Computed values

Crystal, Symmetry, Theory, Result
monoclinic Na4MgWO6(11-1), C2/m, r2SCAN+rVV10, surface energy σ 0.8 J/m²
monoclinic Ta4Ge, C2, r2SCAN, formation energy -0.1 eV atom⁻¹